crystal & space group & case & functional & remark & result \\
\hline
1T-TiSe$_{2}$ & - & - & vdW-DF & - & electronic density of states near the Fermi level (within about 0.2 eV) 0.284 states/eV per atom; mean carrier speed at the Fermi energy 3.952 10⁵ m/s \\
gamma-LiAlO$_{2}$(001) surface & - & film thickness 7.8 Å & DFT-PBEsol & - & average nearest-neighbor distance ⟨d$_{NN}$⟩ 1.759 Å; film thickness (nucleus to nucleus) 6.431 Å; shortest nearest-neighbor distance 1.670 Å \\
trigonal YAl$_{2}$Ge$_{2}$(11$\bar{2}$0) surface & P$\bar{3}$m1 & film thickness 8.5 Å & PET-OMat-S (machine-learned potential) & - & surface formation energy 0.9 J m⁻² \\
orthorhombic PdSi(010) surface & - & film thickness 8.7 Å & DFT-PBEsol & - & electronic density of states near the Fermi level (within about 0.2 eV) 0.413 states/eV per atom \\
monoclinic Cd$_{3}$ZnSe$_{2}$Te$_{2}$(010) surface & Cm & film thickness 8.9 Å & rSCAN & doubtful: it includes the strain energy of another functional's geometry & surface formation energy 0.3 J m⁻² \\
rhombohedral InGa$_{2}$Al$_{2}$Sb$_{5}$(11$\bar{2}$0) surface & R3m & film thickness 4.5 Å & PBE+D3 & doubtful: it includes the strain energy of another functional's geometry & surface formation energy 0.5 J m⁻² \\
monoclinic Bi$_{2}$ScSbSe$_{2}$Te$_{4}$ & Pm & 2D form, 2-layer & PBE+D3(BJ) & doubtful & ionization potential 5.2 eV \\
Al$_{3}$GaTe$_{4}$ & - & 2D form & DFT-r2SCAN & - & formation enthalpy -0.4 eV per atom \\
ZnS & - & (10$\bar{1}$0) slab, about 13 Å thick, with selenium in place of the outermost sulfur & HSE06@PBE & - & calculated min. direct gap 2.722 eV \\
MgCu & P4mm & (110) surface, 4.4 Å film & DFT-PBEsol & - & work function 3.7 eV \\
rhombohedral HfZrMo$_{3}$W & R3m & - & DFT-PBE & - & atomic volume 18 A^3/atom \\
orthorhombic Cs$_{2}$S$_{3}$(100) surface & Cmc2$_{1}$ & film thickness 11.4 Å & DFT-PBEsol & - & ionization potential 4.3 eV \\
BaZnAsF & P4/nmm & neutral Zn vacancy, 32-atom cell & DFT-r2SCAN & - & mean radial displacement of the defect's first coordination shell (positive outward) -0.005 Å; displacement d$_{max}$ of the most displaced host atom 0.098 Å \\
mäkinenite (NiSe) & - & (11$\bar{2}$0) surface, film thickness 19.7 Å & DFT-PBE & doubtful: it includes the strain energy of another functional's geometry & surface formation energy 0.5 J m⁻² \\
Cu3Al & Pmmn & - & DFT-r2SCAN & - & unit-cell parameter a 4.193 Å; b lattice parameter 5.109 Å; unit-cell parameter c 4.502 Å; ρ 7.495 g cm⁻³; average nearest-neighbor distance ⟨d$_{NN}$⟩ 2.549 Å; shortest nearest-neighbor distance 2.544 Å \\
orthorhombic NiGe(100) surface & - & film thickness 8.0 Å & PET-OMat-S (machine-learned potential) & - & surface formation energy 1.6 J m⁻² \\